r2SCAN+rVV10 predicts that a rhombohedral-stacked MoSe2 bilayer in the AbA BcB configuration (0.5 GPa out-of-plane compression, bottom-to-top site notation, anions capitalized) (remark: not checked against measurements) has a calculated band gap Eg of 1.30 eV.

DFT-PBEsol gives polar orthorhombic (Pca21) ZrO2 with Dy on 12.5% of the cation sites and compensating vacancies on 3.12% of the O sites (stress-free, one quasi-random Zr28Dy4O62 cell) (remark: not checked against measurements; a more distorted form of the stress-free polar phase is lower; 4f levels left out) a calculated band gap Eg (counting any defect levels) of 3.46 eV.

HSE06 on r2SCAN+rVV10 geometries gives ZrO2:Y (Pca2₁, 6.25% cation-site substitution, 1.56% of O sites vacant for charge balance) (εxx = εyy = +1% referred to the polar phase's (001) plane, this phase's own lowest-energy orientation, one SQS realization, Zr30Y2O63) (remark: not checked against measurements) a calculated band gap Eg (counting any defect levels) of 4.86 eV.

HSE06 on r2SCAN+rVV10 geometries gives wurtzite AlN doped with 16.7% In on the cation sites ((0001) thin film, in-plane biaxial strain 0%, one Al40In8N48 quasirandom supercell, homogeneous ferroelectric switching along the path through the planar h-BN-like configuration) a calculated band gap Eg (at the transition state) of 3.68 eV.

HSE06 on r2SCAN+rVV10 geometries predicts that RP-structured Ba3Ti2O7 ((001) film at +2% biaxial strain, space group Fmm2) (remark: not checked against measurements) has a calculated band gap Eg of 4.06 eV.

DFT (LDA) gives the noncentrosymmetric orthorhombic Pca2₁ polymorph of Hf0.5Zr0.5O2 ((011)-oriented film at +2% biaxial strain, single Hf16Zr16O64 special quasirandom structure) (remark: not checked against measurements) a calculated band gap Eg of 3.99 eV.

optB86b-vdW predicts that an AbA-BcB-CaC-AcA stacked MoS2 homostructure of 4 layers (sites labeled bottom to top, uppercase for anions and lowercase for cations) (remark: not checked against measurements) has a calculated band gap Eg of 1.01 eV.

r2SCAN+rVV10 predicts that wurtzite GaN with Li on 2.08% of the cation sites and Zr on 4.17% of the cation sites (stress-free, one quasi-random Ga45Zr2LiN48 cell) (remark: the same calculation in HSE06 missed its lab check) has a calculated band gap Eg (counting any defect levels) of 1.92 eV.

HSE06 on r2SCAN+rVV10 geometries gives wurtzite ZnO with Mg on 25% of the cation sites, with the dopants filling adjacent basal planes in turn (stress-free, Zn36Mg12O48 cell, lowest unconstrained path found for polarization reversal in 48 formula units) a calculated band gap Eg (at the transition state) of 2.98 eV.

HSE06 on r2SCAN+rVV10 geometries predicts that tetragonal (P42/nmc) Hf0.5Zr0.5O2 with Ca on 3.12% of the cation sites and compensating vacancies on 1.56% of the O sites (clamped to the polar phase's (111) plane at -1% biaxial strain, in its own lowest orientation, one quasi-random Zr16Hf15CaO63 cell) (remark: not checked against measurements; the tetragonal cell is distorted, and is tetragonal only on average) has a calculated band gap Eg (counting any defect levels) of 5.59 eV.

HSE06 on r2SCAN+rVV10 geometries predicts that Mg-doped tetragonal (P42/nmc) Hf0.5Zr0.5O2 with Mg on 3.12% of cation sites and compensating vacancies on 1.56% of O sites (εxx = εyy = -1% referred to the polar phase's (001) plane, this phase's own lowest-energy orientation, one SQS realization, Zr16Hf15MgO63) (remark: not checked against measurements) has a calculated band gap Eg (counting any defect levels) of 5.74 eV.

DFT-r2SCAN predicts that Cd-doped tetragonal (P42/nmc) ZrO2 with Cd on 6.25% of cation sites and compensating vacancies on 3.12% of O sites (zero external stress, random alloy modelled by one Zr30Cd2O62 SQS) (remark: not checked against measurements) has a calculated band gap Eg (counting any defect levels) of 3.96 eV.

DD-PBE0 on r2SCAN+rVV10 geometries gives rutile TiO2 ((101) film at +0.5% biaxial strain, space group P1) (remark: not checked against measurements; its symmetry isn't settled) a calculated band gap Eg of 3.00 eV.

DFT-HSE06 predicts that Gd–Sc co-doped polar o-phase HfO2 (Pca2_1) with Gd on 3.12% and Sc on 3.12% of cation sites, compensated by vacancies on 1.56% of O sites (zero external stress, random alloy modelled by one Hf30GdScO63 SQS) (remark: not checked against measurements; 4f levels left out) has a calculated band gap Eg (counting any defect levels) of 5.16 eV.

DFT-HSE06 gives tetragonal (P42/nmc) Hf0.5Zr0.5O2 with Si on 6.25% of the cation sites and uncompensated vacancies on 1.56% of the O sites (stress-free, one quasi-random Hf15Zr15Si2O63 cell) (remark: not checked against measurements; the tetragonal cell is distorted, and is tetragonal only on average) a calculated band gap Eg (counting any defect levels) of 2.16 eV.

HSE06 on r2SCAN+rVV10 geometries gives cubic zinc-blende Al0.75Sc0.25N with 8.33% of the cations substituted by B (zero external stress, random alloy modelled by one Al32Sc12B4N48 SQS) (remark: this method missed its lab check) a calculated band gap Eg (counting any defect levels) of 3.14 eV.